First-principles data

According to r2SCAN+rVV10, a surface P atom (bonded to 3 In, and to O of the adsorbate; 0.2 Å below the adsorbate-free surface's top heavy atom) beside reacted H2O2 (split into O (on P) and H2O (on In)) on bare InP(110) surface (adsorbed at a surface density of 0.68 × 10¹⁴ per cm²) (remark: other products may be lower) has a length of the shortest phosphorus–indium bond of 2.55 Å, a longest P-In bond distance of 2.60 Å and a P–O bond length to the adsorbate of 1.54 Å. According to PBEsol on HSE06 geometries, a scandium–fluorine defect pair (Sc$_\text{Ga}$–F$_\text{i}$) in hexagonal GaN (charge 0, spin 1/2, about Cs symmetry, nucleus: Ga with 4 N at 1.94 to 1.95 Å, 4.15 Å from the atom with the most spin, mean of 2 alike) (remark: this charge is never the stable one) has an e²qQ/h for ⁶⁹Ga of -1.19 MHz and an integrated spin magnetization in the atom's Voronoi volume of 0.004 electrons. At the HSE06+rVV10 on r2SCAN+rVV10 geometries level, Ag adatom on free-standing 1H-WSe$_{2}$ monolayer with a W monovacancy (remark: not checked against measurements; leaving the opening costs more) shows a barrier to cross the sheet from its most stable binding site of 0.07 eV. At the r2SCAN+rVV10//rev-vdW-DF2 level, the SiH$_{4}$* → SiH$_{3}$* + H* step on a CoSi(100) slab with Co/Si termination and 3.2 Me-amd per nm² already adsorbed (1.56 nm² cell, Me-amd: N,N'-dimethylacetamidinate) (remark: the same calculation in rev-vdW-DF2 missed its lab check on clean surfaces' barriers; the layer has a lower arrangement that the search missed; the slab's lower magnetic state isn't used; the clean surface's cell may differ in width; the clean surface's value is doubtful) shows an E$_{TS}$(covered) − E$_{TS}$(clean), both relative to the gas phase of 0.40 eV. According to HSE06, a chlorine–titanium defect pair (Cl$_\text{C}$–Ti$_\text{Si}$) in 4H-SiC (4H polytype, charge 0, spin 1/2, on the quasi-cubic site of C and the quasi-cubic site of Si, about Cs symmetry, nucleus: Si with 4 C at 1.83 to 1.90 Å, 3.23 Å from the atom with the most spin, mean of 2 alike) (remark: the ground state is unsure; the isotropic part lacks core polarization) has an A$_{iso}$(²⁹Si) of -10.8 MHz and an anisotropic ²⁹Si hyperfine constant b (A∥ = a + 2b) of -0.96 MHz. At the optB86b-vdW on r2SCAN geometries level, Zr migration by the vacancy mechanism in VN (space group P-6m2) (on V's site, paired with a vacancy of V) (remark: not checked against measurements; a structure wasn't relaxed in its final electronic state; activation energies built on it missed their lab check) shows an activation energy for migration within the (001) plane of 2.88 eV, an upper bound on the barrier to 3D long-range migration, E$_{m}$ of 3.11 eV and a highest transition-state energy among the impurity hops, referenced to the ground-state impurity–vacancy complex of 1.98 eV. At the rev-vdW-DF2//r2SCAN+rVV10 level, the etch step (*O)SiF3 + COF2(g) → *OCOF + SiF4(g) (COF2 breaking the last Si-O back bond; once the site has reacted with 2 HF) on a-SiO$_{2}$ with 4.1 F atoms/nm² (at the silicon atom originally bound to fluorine at 1.56, 1.57 and 1.57 Å and to oxygen at 1.60 Å, with the 1.60 Å bond being cleaved, 1.45 nm² slab model) (remark: r2SCAN+rVV10 missed its lab check on barriers; one patch of a glass that a learned potential made; one site of one small amorphous model; the surface is metastable, as it has a lower form) shows an E$_{a}$ (from the adsorbed state) of 2.23 eV, an energy of the transition state with respect to the infinitely separated reactants of 1.93 eV and a reverse barrier height measured from the adsorbed product state of 2.12 eV. According to BEEF-vdW on rev-vdW-DF2 geometries, an ordered monolayer of the alkene C10H20 (Si-H* + R-CH=CH2 → Si-CH2CH2R*, R = octyl) on Si(110), with one H on each top Si atom (3.19 molecules per nm², 2 per cell) (remark: this kind of calculation missed its lab check; such changes were mostly too negative) has a surface-dipole contribution to the work function change on coating (vacuum-level step, no band bending) of -0.53 eV. According to r2SCAN+rVV10 on r2SCAN geometries, one impact of a neutral 25 eV Ar atom on p(2×1)-O/Mo(110) with O at 0.5 ML in 3-fold hollow sites (normal incidence, aimed at a point 0.1 Å from the middle of the widest gap between the top atoms, trajectory passing 1.57 Å from a Mo atom 0.1 Å below the top and 1.60 Å from a Mo atom 0.1 Å below the top, slab at 0 K, at peak force on the projectile) (remark: not checked against measurements; one trajectory, not a mean) has a potential energy V (zero for the slab at rest with the projectile far away) of 13.83 eV. According to HSE06, Si on Hf's site next to Si on Hf's site in HfZrO4 (space group Pc) (polar orthorhombic phase, Hf and Zr in alternate (001) planes, charge +1, spin 1/2, about C1 symmetry, nucleus: Zr with 7 O at 2.05 to 2.66 Å, 2.66 Å from the atom with the most spin) (remark: a lower, rearranged state exists; the isotropic part is numerically unsure by about 3 MHz; the isotropic part lacks core polarization) has a ⁹¹Zr isotropic hyperfine coupling constant of 2.79 MHz. According to RPBE on rescaled r2SCAN geometries, an isolated [110] nanowire with a diameter of 1.36 nm, made of tetragonal Al$_{3}$Zr (space group I4/mmm) (D0₂₃-type, 48 atoms per period along the axis, Al$_{36}$Zr$_{12}$) (remark: functionals differ widely on its moments; its moments gain little, and may vanish with more k-points) has a g(E$_{F}$), electronic density of states per atom at the Fermi level of 0.589 states/(eV atom). At the harmonic transition-state theory on rev-vdW-DF2 level, the reaction CH$_{3}$CH(CH$_{3}$)OH* → CH$_{3}$CH(CH$_{3}$)O* + H* on Ru(0001) precovered with 1.3 hfac per nm² (1.59 nm² cell, hfac: hexafluoroacetylacetonate) (remark: this method missed its lab check on clean surfaces' barriers; the barrier may be too high, as the path starts above the reactants' lowest state; any barrier to entering the layer is left out; may be too fast, as any rise to the separated fragments isn't counted) shows a log10 of the reactive uptake coefficient at 300 °C, excluding site blocking by the layer of -0.1. At the rev-vdW-DF2 level, an ordered monolayer of the thiol C8H18S (R-SH → RS* + H*, R = octyl, H* on a surface anion) on unpassivated (010) face of β-Ga$_{2}$O$_{3}$ (Γ = 1.46 molecules nm⁻², 1/cell) (remark: this kind of calculation missed its lab check; such tilts were far too large) shows a tilt angle of the tails relative to the surface normal of 87 deg. At the rev-vdW-DF2 level, subsurface S interstitial at the Si-terminated IrSi(011) surface (a, b, c labelled so that b < a < c, 1.3 S atoms per square nanometre, most stable site 2.15 to 4.3 Å beneath the surface) (remark: this method missed its lab check on pure metals; a whole plane shifted sideways, so it may depend on the slab's size) shows an absorption energy (μ_S = E(H$_{2}$S) − E(H$_{2}$), gas-phase references, exothermic negative) of 2.46 eV and an E − E(S on surface) of 3.73 eV. According to r2SCAN, indium-doped GaSb (F-43m) with a dopant concentration of 5.5×10²⁰ atoms/cm³ (3.12% of the gallium replaced) (ordered neutral dopants, r2SCAN+rVV10 lattice parameters of the pristine host, spin-orbit coupling neglected) (remark: not checked against measurements) has an electron–dopant scattering potential (rms matrix element × cell volume) for states 0.89 Å⁻¹ apart and 0.14 eV from the band edge of 51 eV Å³. According to transition-state theory on HSE06-D3(BJ)//r2SCAN+rVV10 with a CCSD(T) cluster correction, the reaction N-H* + SiHMe3 → N-SiMe3* + H2 (first ligand exchange) on β-Si3N4(0001) with 6.0 NH2 and 6.0 NH per nm² (1.50 nm² cell) (remark: r2SCAN+rVV10 missed its lab check on barriers) has a log10 of the first-order rate constant in s⁻¹ for barrier crossing from the adsorbed state at 300 °C of -4.3 and a log10 of the first-order rate constant in s⁻¹ for barrier crossing from the adsorbed state at 400 °C of -2.0. According to r2SCAN-D4//ωB97X-D3(BJ), the gas-phase protolysis SiHCl2I + HI → SiHClI2 + HCl has a Δ$_{r}$H(298 K) of 17.7 kJ/mol. According to ωB97M(2) with measured sublimation enthalpies and rev-vdW-DF2's formation energy of the solid, the reaction MoCl5(g) + 9 SiH2I2(g) → MoSi2(s) + 9/2 SiI4(g) + 5/2 SiCl2(g) + 9 H2(g) (remark: the same calculation in ωB97M-V missed its lab check) has a ΔH$_{r}$ at 298 K of -2.44 eV. At the r2SCAN ΔSCF level, an indium–sodium defect pair (In$_\text{Zn}$–Na$_\text{Zn}$) in wurtzite ZnO (charge 0, atom: Na with 4 O at 2.15 to 2.21 Å, part of the defect) (remark: such values missed their lab check, which had only other elements) shows a Na 1s core-level shift with respect to Na_Zn in the -1 charge state of 0.44 eV, an initial-state contribution to the Na 1s core-level shift relative to substitutional Na on the Zn site in charge state -1 of 0.45 eV and a final-state screening term in ΔE$_{B}$(Na 1s) relative to Na_Zn(q = -1) of -0.01 eV. According to r2SCAN with half a core hole, an O atom (neighbours Ga at 1.87 Å (which has 5 O), Zn at 1.87 Å (3 O), Zn at 1.93 Å (4 O)) in amorphous Ga-Zn oxide (Ga:Zn = 2:1) (defect-free, quenched sample 2, 1 eV broadening, energy scale calibrated to ZnO's measured peak) (remark: such values missed their lab check; a learned potential made the glass) has an oxygen K-edge absorption peak energy (5th of 5 peaks) of 547.1 eV. At the r2SCAN+rVV10//rev-vdW-DF2 level, IrCl(CO)3 adsorbed on Ir(111) precovered with 15.5 Zn per nm² (1.03 nm² cell) (remark: the same calculation in rev-vdW-DF2 missed its lab check on clean surfaces; it may split as it lands; it binds differently on the clean surface) shows a ΔE$_{ads}$ relative to the clean surface (positive = weaker adsorption) of 2.13 eV. According to PBEsol on HSE06 geometries, a strontium–zirconium defect pair (Sr$_\text{Hf}$–Zr$_\text{Hf}$) in m-HfO$_{2}$ (charge -1, spin 1/2, about C1 symmetry, nucleus: Sr with 7 O at 2.28 to 2.48 Å, part of the defect, 2.37 Å from the atom with the most spin) has an electric quadrupole coupling constant of strontium-87 of 73.9 MHz and an integrated spin magnetization in the atom's Voronoi volume of 0.018 electrons. At the r2SCAN with semicore states level, an In atom (bonded to 5 O at 2.05 to 2.26 Å) in amorphous 5:1:3 indium-gallium-zinc oxide (pristine structure from quench run 5) (remark: such values missed their lab check, which had only other elements; a learned potential made the glass) shows a QCC C_Q for In-115 of 130 MHz. According to LAK on r2SCAN geometries, an O atom (bonded to 3 Ga; 2.70 Å from the defect) at interstitial H (charge -1; as H on metal; nearest metals Ga at 1.8 Å, In at 2.1 Å, Ga at 2.5 Å, Zn at 2.6 Å and Ga at 2.6 Å) in amorphous In-Ga-Zn oxide (In:Ga:Zn = 1:3:2) (remark: such values missed their lab check; a learned potential made the glass; usually not the lowest form at this charge) has a ¹⁷O quadrupolar coupling constant C_Q of 5.56 MHz.